Computed values

[HSE06] monoclinic Na2Tl2Se5S in Cm (remark: doubtful: it includes the strain energy of another functional's geometry): energy of mixing from NaTlS3 and NaTlSe3 in the Cm structure = 2.248 meV/atom